[GGA-PBE] cubic Sr2TiNbO6 (space group Fm-3m), neutral Sr vacancy (VSr), relative to the pure elements, supercell of 30 atoms (remark: doubtful: it includes the strain energy of another functional's geometry): E_form = 2.92 eV
[SevenNet-0 (machine-learned potential)] SnGeSi14 (space group R3): second-order elastic constant C44 = 23.22 GPa, ω_max(Γ) of the simulation cell = 389.0 cm^-1, mixing energy relative to GeSi7 and SnSi7 in the R3 structure = 2.312 meV/atom
[WC] tetragonal Fe2CoPd (space group P4/mmm): magnetic moment per atom = 1.95 μB/atom
[PBEsol+D3] hexagonal La2O2S (11-20) surface (space group P-3m1), 6.0 Å thick layer: calculated Eg^dir = 2.452 eV
[PBE+D3(BJ)] monoclinic ordered W0.75Mo0.25STe (space group Pm), substitutional P impurity at the S site (PS) (site 2 of 4), site fraction 1/8: substitution energy = 1.11 eV
[GGA-PBEsol] rhombohedral ordered Sc0.375Ga0.125Al0.5N (space group R-3m): mh* (harmonic average over directions) = 0.424 m_0
[GGA-PBE] orthorhombic HfGeW2O10 (space group Pmm2) (remark: doubtful: the cell and its end members may not have kept one structure): mixing energy relative to HfWO5 and GeWO5 in the Pmma structure = -15.49 meV/atom
[AM05] hexagonal MnNiP (space group P-62m), substitutional Cu impurity at the Ni site (CuNi), Cu doping level: 16.7% (remark: doubtful: the average over energy may be far from the value at the Fermi level itself, and can even change the other way): degree of spin polarisation around EF = -45.76 %
[DFT-LDA] rhombohedral Sb2SeTe2 (space group R3m), sheet, layer count 3 (remark: doubtful): EA = 5.39 eV
[SevenNet-l3i5 (machine-learned potential)] Sb3AsSe3 (space group R3m), neutral Se-on-Sb antisite, 28-atom cell, from the pure elements: E_form = 0.07 eV
[GGA-PBEsol] monoclinic TiPdSi2 (010) surface (space group P2_1/m), 3.5 Å thick layer: mean nearest-neighbour distance = 2.454 Å, geometric slab thickness excluding atomic radii = 2.185 Å, closest atom–atom distance = 2.318 Å
[SevenNet-l3i5 (machine-learned potential)] cubic NbC (001) surface, 11.1 Å thick layer: surface energy σ = 1.58 J m-2; vs experimental value: NbC (Fm-3m): mean surface energy 2.35 J/m²